Simulation summary

Within r2SCAN+rVV10, the reaction Rh(acac)3 → C15H20O6Rh* + H* (by C-H scission; Rh(acac)3 = tris(acetylacetonato)rhodium) at a full inhibitor layer of (dimethylamino)trimethylsilane (bound by SiMe3(NMe2) → SiC5H14N* + ½ H2; 1.9 per nm²), less one molecule per cell, on pristine Ru(0001) (1.57 nm² cell) (remark: an unconfirmed saddle) is found to have a reacting C-H distance at the transition state of 1.42 Å, a reacting H-Ru distance at the transition state of 1.71 Å and a reacting C-Ru distance at the transition state of 2.28 Å.
Within r2SCAN+rVV10, the reaction Mo(C6H6)2 → C12H11Mo* + H* (by C-H scission) at a full inhibitor layer of butanethiol (bound by BuSH → C4H9S* + ½ H2; 6.1 per nm²), less one molecule per cell, on pristine W(110) (1.48 nm² cell) (remark: the inhibitors move aside, over an unknown barrier; the reference layer relaxed to a lower form) is found to have a reacting C-H distance at the transition state of 1.56 Å, a reacting H-W distance at the transition state of 1.86 Å and a reacting C-W distance at the transition state of 3.42 Å.
The reaction NiCp2 → C10H9Ni* + H* (by C-H scission; NiCp2 = bis(cyclopentadienyl)nickel) at a full inhibitor layer of aniline (bound by aniline → C6H6N* + ½ H2; 5.4 per nm²), less one molecule per cell, on bare Cu(111) (1.48 nm² cell) was studied in r2SCAN+rVV10, where its reacting C-H distance at the transition state equals 1.86 Å, its reacting H-Cu distance at the transition state equals 1.52 Å and its reacting C-Cu distance at the transition state equals 1.96 Å.
The reaction Mo(cht)(CO)3 → C10H7MoO3* + H* (by C-H scission, on the surface's metal atoms; Mo(cht)(CO)3 = tricarbonyl(cycloheptatriene)molybdenum) at a full inhibitor layer of ethanol (bound by EtOH → C2H5O* + ½ H2; 6.7 per nm²), less one molecule per cell, on clean (100)-oriented TiN surface (1.78 nm² cell) was studied in r2SCAN+rVV10, where its reacting C-H distance at the transition state equals 1.92 Å, its reacting H-Ti distance at the transition state equals 1.91 Å and its reacting C-Ti distance at the transition state equals 3.65 Å.
The reaction Ru(EtCp)2 → C14H17Ru* + H* (by C-H scission; Ru(EtCp)2 = bis(ethylcyclopentadienyl)ruthenium) at a full inhibitor layer of (dimethylamino)trimethylsilane (bound by SiMe3(NMe2) → SiC5H14N* + ½ H2; 2.0 per nm²) on pristine Rh(111) (0.99 nm² cell) was studied in r2SCAN+rVV10 (remark: r2SCAN+rVV10's magnetism here may be an artefact), where its reacting C-H distance at the transition state equals 1.49 Å, its reacting H-Rh distance at the transition state equals 1.63 Å and its reacting C-Rh distance at the transition state equals 2.25 Å.